Sb2 Si1 Zn1 (I-42d); r2SCAN; net moment 0.0 μB per atom
cristobalite-type boron arsenate (I-4); r2SCAN+rVV10; net moment 0.0 μB per atom
Ni1 Pt4 (I4/m); r2SCAN; net moment 0.5 μB per atom
Bi1 In1 Ti6 (Pm-3); r2SCAN; net moment 0.9 μB per atom
pseudobrookite-type cobalt dititanate; r2SCAN+U+rVV10; net moment 0.0 μB per atom
Ge2 Sb2 Sc5 (Cmce); r2SCAN (remark: the magnetic order is undecided); net moment 0.1 μB per atom
Ce4 Cu1 F24 Na4 Rb7 (P1); r2SCAN+U (remark: the magnetic order is undecided); net moment 0.1 μB per atom
Ag24 Fe1 P7 Te32 (P1); r2SCAN+rVV10 (remark: the magnetic order is undecided); net moment 0.0 μB per atom
Nd1 Se2 Tl1 (R-3m); HSE06 (remark: 4f moments left out); net moment 0.0 μB per atom
Ba1 Ni1 (R-3m); r2SCAN+rVV10 (remark: the magnetic order is undecided); net moment 0.0 μB per atom
Ca1 Fe1 H1 P1 (P4/nmm); r2SCAN; net moment 0.0 μB per atom
K1 O6 Ta1 W1 (Ima2); r2SCAN+rVV10; net moment 0.0 μB per atom
Pd1 S32 Y16 Zn7 (P-43m); r2SCANh (remark: the magnetic order is undecided); net moment 0.0 μB per atom
Cu2BeGeTe4 (I-4); r2SCAN+rVV10; net moment 0.0 μB per atom
La1 Ni1 O2 (P4/mmm); r2SCAN; net moment 0.0 μB per atom
Ca2 Cl5 Tl1 (P21/c); r2SCAN+rVV10; net moment 0.0 μB per atom
Ga1 Rh4 Si3 (Pm); r2SCAN; net moment 0.0 μB per atom
Ag1 Sb1 Te1 (C2/m); r2SCANh; net moment 0.0 μB per atom
Cd6 Si1 Te8 (F-43m); r2SCAN+rVV10; net moment 0.0 μB per atom
Cu6Sn5 (C2/c); LDA; net moment 0.0 μB per atom
BaNb2V2O11 (R-3m); r2SCAN; net moment 0.0 μB per atom
Cu1 O6 Y3 (Ia-3); r2SCAN; net moment 0.0 μB per atom
Fe5Ir4 (I4/mmm); r2SCAN; net moment 0.0 μB per atom
hexagonal Laves phase YOs2; r2SCAN+rVV10; net moment 0.0 μB per atom